Computed values

Calculations on rhombohedral Sn₂KAs₂ [R3̄m] with revTPSS yield a density of states within about 0.2 eV of the Fermi level of 0.348 states/eV per atom.
Calculations on monoclinic AlZn₂Au₈ [C2/m] ((100) in-plane biaxial strain of -1%) with GGA-PBEsol yield a density of states within about 0.4 eV of the Fermi level of 0.271 states/eV per atom, an energy relative to the unstrained cell of 0.969 meV/atom and a mean in-plane stress, positive in tension of -0.913 GPa.
Calculations on trigonal Cu₂AsCl [P3m1] with PBEsol+D3(BJ) yield a density of states within about 0.2 eV of the Fermi level of 0.347 states/eV per atom and a mean Fermi velocity of 5.320 10⁵ m/s.
Calculations on trigonal TaCrMo₂N₄ [P3̄m1] with HSE12s yield a density of states within about 0.2 eV of the Fermi level of 0.141 states/eV per atom, a shear modulus (Hill average) of 245.3 GPa, a Young's modulus (Hill average) of 598.4 GPa, an elastic constant C11 of 672.8 GPa, an elastic constant C12 of 216.4 GPa and an elastic constant C13 of 151.6 GPa.
With r2SCAN+rVV10, we obtain for trigonal Ge₃Cl₂Br₄ [P3̄m1] ((0001) in-plane biaxial strain of +2.4%) a strain normal to the (0001) plane of -2.399 %.
Calculations on rock salt tantalum carbide [Fm3̄m] (under biaxial strain of -3.6% in the (111) plane, other dimensions fixed) with HSE yield a density of states within about 0.2 eV of the Fermi level of 0.236 states/eV per atom, a mean Fermi velocity of 12.31 10⁵ m/s, an energy relative to the unstrained cell of 81.29 meV/atom and a mean in-plane stress, positive in tension of -35.60 GPa.
With DFT-LDA, we obtain for tetragonal Al₃CuAs₂Te₂ [P4̄m2] a hole mass (harmonic mean over directions) of 0.262 m_e.
With rVV10, we obtain for C10H5ClO3 [P-1] (remark: doubtful) a mean electron effective mass of 7.30 electron masses.
Calculations on tetragonal Ir₆MnTa [P4/mmm] with MACE-MPA-0 (machine-learned potential) yield a lowest optical phonon at the zone centre (negative if imaginary) of 102.4 cm⁻¹.
Calculations on Hf4TiN4 [I4/m] with BEEF-vdW yield a volume of 12.6 Å³ per atom.
With OFR2, we obtain for tetragonal Nb₃B₂ [P4/mbm] a density of states within about 0.2 eV of the Fermi level of 0.284 states/eV per atom.
Calculations on tetragonal Al₃PAs₂ [I4̄m2] with DFT-LDA yield a bulk modulus of 79 GPa.